| Crystal | Case | Functional | Remark | Result |
|---|---|---|---|---|
| clean α-Al2O3(0001) | surface Al atom (bonded to 5 O; 1.5 Å below the adsorbate-free surface's top heavy atom) beside reacted SiMe3F (split into C2H6FSi (on Al and O) and CH3 (on Al)), coverage 0.73 per nm² | r2SCAN ΔSCF on r2SCAN+rVV10 geometries | its lab check passed, but had no case like this; other products may be lower | core-level Al 2p3/2 binding-energy shift (relative to the substrate's own line) 0.26 eV; initial-state part of the Al 2p3/2 shift (relative to the substrate's own line) 0.13 eV; final-state (screening) part of the Al 2p3/2 shift (relative to the substrate's own line) 0.13 eV |
| clean AlN(10-10) | surface Al atom (bonded to 3 N, and to Cl of the adsorbate; 0.1 Å above the adsorbate-free surface's top heavy atom) beside reacted MoO2Cl2 (split into ClMoO2 (on Al and N) and Cl (on Al)), coverage 1.08 per nm² | HSE06 ΔSCF on r2SCAN+rVV10 geometries | its lab check passed, but had no case like this; other products may be lower | core-level Al 2p3/2 binding-energy shift (relative to the substrate's own line) -0.05 eV |